DFT results

Q: What does TASK give for ZnCdHg2S4 [I-4]?
A: The average electron effective mass is 0.16 mₑ.

Task: estimate the EV93 result for Cd2HgSe2S [Cm, monoclinic].
Answer: average electron effective mass 0.09 mₑ

Task: estimate the vdW-DF3-opt1 result for PbSbO2I [Cmcm].
Answer: average electron effective mass 0.28 mₑ

Task: estimate the r2SCAN result for the chromium aluminum fluoride CrAlF6 [R-3, rhombohedral].
Answer: average electron effective mass 3.73 mₑ

Task: estimate the r2SCAN+D3(BJ) result for GaAsSiS [P3m1, trigonal].
Answer: average electron effective mass 0.47 mₑ

Q: What does r2SCAN give for Ca6S5Se [C2/m] (remark: doubtful)?
A: The average electron effective mass is 0.42 mₑ.

Q: What does r2SCAN give for the barium aluminum tungsten oxide Ba3Al2WO9 [P-3m1, trigonal] (remark: doubtful)?
A: The average electron effective mass is 1.44 mₑ.

Q: What does LDA give for the beryllium zinc selenide BeZn5Se6 [P3m1, trigonal]?
A: The average electron effective mass is 0.11 mₑ.

Task: estimate the r2SCAN result for Mg2Pb5S4Se3 [R3m, rhombohedral].
Answer: average electron effective mass 0.30 mₑ

Q: What does r2SCAN give for the potassium barium magnesium phosphide K2BaMgP2 [P-4m2, tetragonal]?
A: The average electron effective mass is 0.21 mₑ.

Q: What does TASK give for KBaAs [F-43m]?
A: The average electron effective mass is 1.33 mₑ.

Task: estimate the HSE06+D3(BJ) result for RbTaOI3Br [P1, triclinic] (remark: doubtful).
Answer: average electron effective mass 0.96 mₑ